DFT results

Crystal & Symmetry & System & Functional & Remark & Result \\
\hline
zinc-blende boron phosphide & - & hydrogen interstitial defect (H$_{i}$), defect charge -1, concentration 1e20 cm⁻³, carrier-phonon scattering not included & r²SCAN + T-matrix and Boltzmann transport & this method missed its lab check on dopants that give free carriers & κ$_{lat}$ at 300 K with boundary scattering (L = 20 nm) 28.9 W/(m K); κ$_{lat}$ at 300 K with boundary scattering (L = 100 nm) 71.0 W/(m K); κ$_{lat}$ at 300 K with boundary scattering (L = 1000 nm) 152 W/(m K) \\
amorphous HfO$_{2}$ with 6.7 OH per 100 Å² of surface & - & reaction APTES → C9H22NO3Si* + H* (by N-H scission; APTES = (3-aminopropyl)triethoxysilane), surface cell area 1.19 nm² & r²SCAN+rVV10 & not checked against measurements; one patch of a glass that a learned potential made & reaction energy from the separated reactants to the adsorbed products, with the surface annealed -1.12 eV \\
isolated neutral Sc–W atom pair & - & most stable electronic state found within the spin-unrestricted approach & scalar-relativistic r²SCAN & - & ⟨S^2⟩ at 0.3 Å separation 0.76; ⟨S^2⟩ at 0.35 Å separation 0.76; ⟨S^2⟩ at 0.4 Å separation 0.76; ⟨S^2⟩ at 0.45 Å separation 0.76; ⟨S^2⟩ at 0.5 Å separation 0.76; ⟨S^2⟩ at 0.6 Å separation 0.75 \\
N$_{2}$/c-TaN(100), clean surface, distorted & - & associative (non-dissociative) adsorption at 0.65 nm⁻² & r²SCAN+rVV10 & the thin slab distorts; the surface is metastable, as it has a lower form & total Bader charge summed over the adsorbate atoms, net of nuclear charge -0.94 e; adsorbate-induced work-function shift, Δφ 0.32 eV \\
gaseous PtF6⁺ & - & quartet, cation of: platinum hexafluoride & ωB97M-V//ωB97X-D3(BJ) & the doublet is spin-contaminated, so the true gap may differ much & electronic energy difference E(doublet) − E(quartet) 0.36 eV \\
gas-phase dissociative electron attachment e⁻ + TeH(tBu) → Te(tBu) + H⁻ & - & - & r²SCAN-D4//ωB97X-D3(BJ) & not checked against measurements & thermochemical threshold E$_{th}$(0 K) 2.01 eV \\
cubic iridium (Ir) & Fm-3m & niobium substitutional (NbIr) & r²SCAN + defect scattering theory & spin-orbit coupling would change it & residual resistivity per atomic percent in the dilute limit 2.53 μΩ cm per at.% \\
gaseous [AlMe2Cl]2 & - & - & PBE0-D3(BJ) & - & total dipole moment 0.01 D; E$_{HOMO}$ -7.66 eV; calculated HOMO-LUMO energy gap 7.23 eV; ZPE 385.8 kJ mol⁻¹; S°(298 K) 509 J/(mol K); calculated harmonic wavenumber of the strongest IR absorption band 722 cm⁻¹ \\
free-standing α-Al$_{2}$O$_{3}$ in the corundum structure (R-3c, (10-10) slab, thickness = 12 cation layers) & - & hkl for a 4.8 × 4.8 × 13.0 Å cell, 2 O_ads (peroxo) per 62 Å² cell per side & r²SCAN+rVV10 & not checked against measurements & specific surface energy (mean of both faces, relative to the crystal and free O2 at 0 K) 2.5 J m-2; energy relative to bulk corundum (α phase, R-3c) and isolated O$_{2}$ at 0 K 392.6 meV per cation; ΔE per O added as peroxide (from bare film + O$_{2}$, ΔE < 0 favourable) -0.399 eV; abs(E$_{vac}$(top face) − E$_{vac}$(bottom face)) 0.00 eV \\
2H-WSe2 & P63/mmc & Si on Se's site & HSE06 hybrid DFT & - & minimum Si–W interatomic distance in charge state 0 2.39 Å; displacement of Si from the lattice site in charge state 0 0.29 Å \\
reaction [SnF(OH)$_{5}$]²⁻ + HF ⇌ [SnF$_{2}$(OH)$_{4}$]²⁻ + H$_{2}$O in aqueous solution & - & - & ωB97M-V/SMD//B3LYP-D4 with no outer waters & not checked against measurements, and ωB97M-V/SMD's mean absolute error on binding constants is 8.1 log units & log10 equilibrium constant (25 °C) 10.6; Δ$_{r}$G° at 25 °C -60.3 kJ mol⁻¹ \\
beta-silicon nitride & - & complex of a nitrogen vacancy and a hydrogen interstitial defect (V$_{N}$–H$_{i}$), charge +2, Cs symmetry, local vibrational mode: the only one & RPBE at r²SCAN's lattice & - & harm. freq. 1256 cm⁻¹ \\
rearranged fluorinated m-ZrO$_{2}$(-111) with surface F, after 2.3 O/nm² are each replaced by 2 F & - & 1.33 nm² supercell & HSE06//r²SCAN+rVV10 & a rebuilt layer, which a real surface needn't reach & modification-induced vacuum level shift, measured against the potential deep inside the slab -0.33 eV \\
hexagonal lanthanum oxide & - & substitutional rhodium on the lanthanum site (RhLa) & HSE06 hybrid DFT & a further charge may be stable & q$_{min}$ (lowest stable charge state) -4 e \\
gaseous AlMe(Me-amd) & - & name: (N,N'-dimethylacetamidinato)(methyl)aluminium & ωB97M-V without VV10//ωB97X-D3(BJ) & not checked against measurements & mean static electronic polarisability 18.5 Å^3 \\
Ga$_{2}$O$_{3}$ in the amorphous phase & - & Ga atom (neighbours O at 1.87, 1.89, 1.92, 1.97 and 1.99 Å; nearest metal Ga at 2.90 Å; 4.7 Å from the defect) at an O vacancy (charge +1; the missing O was bonded to 3 Ga; nearest metals Ga at 1.7 Å, Ga at 2.1 Å, Ga at 2.4 Å, Ga at 3.2 Å and Ga at 3.4 Å) & HSE06 on r²SCAN geometries & not checked against measurements; a learned potential made the glass; this method's Ga and In couplings were 30 to 70% too small in two measured radicals; the isotropic part lacks core polarization; this form is never the stable one in HSE06 & a$_{iso}$ for ⁶⁹Ga 138 MHz; ⁶⁹Ga principal hyperfine coupling (smallest in magnitude) 133 MHz; principal ⁶⁹Ga HFCC (middle in magnitude) 134 MHz; ⁶⁹Ga HFC tensor principal value of greatest magnitude 146 MHz \\